Compound, Symmetry, Case, Method, Result
Br3 Ge1 H3 S1, "Pc, #7", -, r²SCAN+rVV10, hull distance 18 meV per atom; cohesive energy per atom 2.69 eV/atom; D_calc 3.28 g/cc
Nb1 Zn17 Zr1, "R3m, #160", -, r²SCAN, V_zz(Zr) 2.61 ×10²¹ V/m²; asymmetry parameter of the electric field gradient at Zr 0.00; size of the Zr NMR quadrupolar coupling C_Q 11.1 MHz; max. NQR freq. (Zr) 3.33 MHz; V_zz(Nb) 2.75 ×10²¹ V/m²; asymmetry parameter of the electric field gradient at Nb 0.00
Ba3 Ca3 Sr2, "Pmmn, #59", -, r²SCAN, Sr magnetic moment -0.04 μB
Ag1 Ca1 In1, "Imm2, #44", -, r²SCAN, imaginary part of the interband dielectric function at 0.5 eV 28; imaginary part of the interband dielectric function at 0.75 eV 22; imaginary part of the interband dielectric function at 1 eV 20; imaginary part of the interband dielectric function at 1.25 eV 37; imaginary part of the interband dielectric function at 1.5 eV 30; imaginary part of the interband dielectric function at 2 eV 18
Ce1 O4 Sc1 Sr1, "Cmc2₁, #36", -, r²SCAN+U, hull distance 35 meV per atom; D_calc 5.47 g/cc
C₆H₁₄CuN₂O₆, "P2₁, #4", -, HSE06, calculated E_gap 3.9 eV
Mo1 V1 W2, "F4̄3m, #216", -, r²SCAN, CIELAB lightness L* 80; colour parameter a* 2; CIELAB b* 2; C* value in CIELAB color space 2
Ca1 Mg8 Pd4, "I4/mmm, #139", -, r²SCAN, V_zz(Ca) 0.82 ×10²¹ V/m²; asymmetry parameter of the electric field gradient at Ca 0.00; size of the Ca NMR quadrupolar coupling C_Q 0.814 MHz; max. NQR freq. (Ca) 0.174 MHz; V_zz(Pd) -10.1 ×10²¹ V/m²; asymmetry parameter of the electric field gradient at Pd 0.09
Al5 Ir2, "P6₃/mmc, #194", Ir-193 Moessbauer spectrometry, r²SCAN, ⟨δ⟩ relative to Ir metal 0.50 mm/s
C₂H₈NO₃P, "P2₁2₁2₁, #19", -, r²SCAN+rVV10, shear elastic modulus 9.9 GPa; Young's modulus 25.9 GPa; Poisson coefficient 0.30; D_calc 1.64 g/cc; K 20.8 GPa; universal anisotropic index 1.6
Au1 Cd1 Cs1 S2, "Cmme, #67", -, r²SCAN+rVV10, calculated slope of the minimum direct gap vs. ln(V/V_0) 2.18 eV; K 25.8 GPa
Mg8 Pd6 Sc1, "R3̄, #148", -, r²SCAN, mean Sc Bader volume 11.8 Å³; mean Mg Bader volume 7.3 Å³; mean Pd Bader volume 35.6 Å³
H10 Ti4 V1, "I4/m, #87", -, r²SCAN, width of the hyperbolic frequency range 0.00 eV; ⟨ε_2^inter⟩ (800–2500 nm) 34
Ag1 Sc1 Y1 Zn1, "F4̄3m, #216", -, r²SCAN, shear elastic modulus 30.8 GPa; Young's modulus 81.3 GPa; Poisson coefficient 0.32; D_calc 5.97 g/cc; K 76.0 GPa; universal anisotropic index 0.55
RbCrMoF6, C2/c, -, r²SCAN+U, average Rb Bader charge 0.94 e; average Cr Bader charge 1.60 e; average Mo Bader charge 2.15 e; average F Bader charge -0.78 e
TiV2Fe, Immm, -, r²SCAN, enthalpy of formation -0.1 eV/atom